Crystal	Symmetry	System	Functional	Volume [Å³ per atom]
LuGaO3	P63/mmc	+0.5% biaxial strain in the (0001) plane	PET-OMAD-S (machine-learned potential)	12.0